single Zr atom on freestanding 1H-WS2 monolayer with two adjacent S column vacancies (four S atoms missing)
functional: HSE06+rVV10 on r2SCAN+rVV10 geometries
remark: not checked against measurements; a trap on the path costs more to leave; leaving the opening costs more
penetration barrier through the sheet from the landing site: 3.42 eV